Computed values

Q: What does SevenNet-l3i5 (machine-learned potential) give for LaYScAlO6 (space group I-4)?
A: The formation energy is -3.34 eV atom⁻¹.